Calculated properties

formula & symmetry & system & method & energy relative to the unstrained cell [meV/atom] & mean in-plane stress, positive in tension [GPa] \\
\hline
monoclinic O8Si3Ti & #12 & +1.5% biaxial strain in the (010) plane & SevenNet-0+D3(BJ) (machine-learned potential) & 5.412 & 6.535 \\
hexagonal CrMo2N6Ti3 & #174 & +1.5% biaxial strain in the (0001) plane, other dimensions held & SevenNet-0 (machine-learned potential) & 6.503 & 6.398 \\